HSE run on SnGe11 (space group R3, rhombohedral), Sb substitutional on Sn (Sb_Sn), site fraction 1/4 (remark: doubtful) finished: substitution energy = 0.65 eV
optB88-vdW run on PdPtAs4(001) surface (space group P21/c, monoclinic), 9.0 Å thick finished: work function = 5.18 eV
SOGGA run on half-Heusler HfRuSb finished: density of states within about 0.4 eV of the Fermi level = 1.021 states/eV per atom
SevenNet-0 (machine-learned potential) run on FePt6 (space group Immm) (remark: doubtful: it relaxed to a cell whose proportions differ from the given one's by over 8%) finished: elastic Debye temperature = 192.6 K
SCAN+rVV10 run on α-B, substitutional Fe (Fe_B) (6-fold site), site fraction 1/48 finished: net spin moment of the cell = 1 μB, largest spin moment on one atom = 0.727 μB
GGA-PBEsol run on Ti4VPd3 (space group P4/mmm), neutral Ti vacancy (next to 8 Pd and 4 Ti), 32-atom cell, from the pure elements finished: formation energy = 1.86 eV
GGA-PBEsol run on TaMoCN (space group P-3m1, trigonal), neutral Ta on the Mo site (Ta_Mo), calculated in a cell of 32 atoms finished: reflectance at 589 nm = 55.47 %, refractive index at 589 nm = 3.633, extinction coefficient at 589 nm = 3.342, refractive index at 193 nm = 2.138, extinction coefficient at 193 nm = 1.957
BEEF-vdW run on Ca2NiCuSn4(010) surface (space group Amm2, orthorhombic), 4.4 Å thick finished: density of states within about 0.2 eV of the Fermi level = 0.559 states/eV per atom
optB88-vdW run on LiO8 (space group P-1) finished: density of states within about 0.4 eV of the Fermi level = 0.312 states/eV per atom
WC run on IrAl3 (space group Pnma, orthorhombic) finished: density of states within about 0.4 eV of the Fermi level = 0.261 states/eV per atom
GGA-PBEsol run on ordered Zr0.5Ti0.5I2, vanadium substitutional on Zr in a sheet, site fraction 1/6 finished: electron affinity = 3.78 eV
GGA-PBEsol run on Pd5CdP (space group P4/mmm, tetragonal), Se substitutional on P (Se_P), site fraction 1/4 finished: density of states within about 0.4 eV of the Fermi level = 0.376 states/eV per atom
vdW-DF3-opt1 run on La6PtZn5(010) surface (space group Cmmm, orthorhombic), 7.8 Å thick finished: density of states within about 0.2 eV of the Fermi level = 1.096 states/eV per atom
TM run on Fe2RhAu, (100)-oriented film, ~8 Å thick ({110} of the parent tetragonal lattice), outermost Au replaced by Ag finished: work function = 4.60 eV
GGA-PBEsol run on Sc2Ni6Si (space group C2/m), (100) surface, 8.3 Å film finished: theoretical band gap = 0.00 eV
GGA-PBEsol run on SrB2S4 (space group R-3, rhombohedral), As substitutional on S (As_S) (2-fold site), site fraction 1/24 finished: substitution energy = 2.72 eV